Simulation summary

* gas-phase reaction TeHF → TeH + F: r2SCAN-D4//PBE0-D3(BJ) (remark: spin-orbit coupling is treated only roughly) reaction enthalpy for bond cleavage at 298 K 331.4 kJ mol⁻¹
* 1 ML H(fcc)/Ru(0001), Hf atom (bonded to 4 N, and to 2 Ru of the surface) of intact adsorbed Hf(NMe2)4, coverage 0.99 per nm²: PBEsol ΔSCF on r2SCAN+rVV10 geometries (remark: its lab check passed, but had no case like this; partly dissociated, with a bond stretched by over 18%; its calibration, in a metal, may not carry over; a bond of the surface opens; less sure for a transition metal in a compound) Hf 4f7/2 binding energy (referenced to the Fermi level, calibrated to one measured line) 15.20 eV
* InGaZnO4 with an amorphous structure, In atom (bonded to 5 O; 3.54 Å from the defect) at an O vacancy holding one H (charge -1; as H on metal; the missing O was bonded to 1 In, 1 Ga and 1 Zn; nearest metals Ga at 1.4 Å, In at 1.7 Å, Zn at 2.2 Å, Zn at 3.3 Å and In at 3.5 Å): r²SCAN (remark: not checked against measurements; a learned potential made the glass; metals trap two of the electrons, and in HSE06 such forms are almost never as stable as charge +1; without the cell's charged background, about 0.2 eV higher per unit of positive charge; with the core hole its sign may differ) initial-state contribution to the In 1s binding energy shift from the average over In atoms in the defect-free film 0.00 eV, In 1s binding energy shift in the initial-state approximation, relative to the same atom without the defect 0.17 eV
* clean Mo(110) surface, C atom (bonded to 3 H and Pt, and to 2 Mo of the surface) of intact adsorbed Pt(MeCp)Me3, coverage 0.89 per nm²: r2SCAN on r2SCAN+rVV10 geometries (remark: partly dissociated, with a bond stretched by over 18%) ground-state QTAIM charge of C -0.40 e, Bader charge on C in the core-hole state, including the charge of the hole -1.17 e, change in adsorbate Bader electron population from the ground state to the core-hole state (overestimates electron transfer) 0.66